Computed values

Calculations on O substituting for As in IrAsTe in P213 (1 in 8) with DFT-HSE06 (remark: doubtful: it includes the strain energy of another functional's geometry) yield a substitutional energy of 2.26 eV.

Calculations on arsenic replacing tin in orthorhombic Ba5In2Sn in Fmmm, No. 69 (sublattice concentration 1/4) with DFT-HSE06 yield a density of states within about 0.4 eV of the Fermi energy of 0.831 states/eV per atom.